{"compound": "Ru monomer on Mo(110)", "method": "r²SCAN+rVV10", "distance to the nearest Mo atom (at the easiest hop's saddle) [Å]": 2.32, "height above the clean surface's outermost atom (at the easiest hop's saddle) [Å]": 1.80, "Bader charge (at the easiest hop's saddle) [e]": -0.56, "magnitude of its Hirshfeld spin moment (at the easiest hop's saddle) [μB]": 0.38}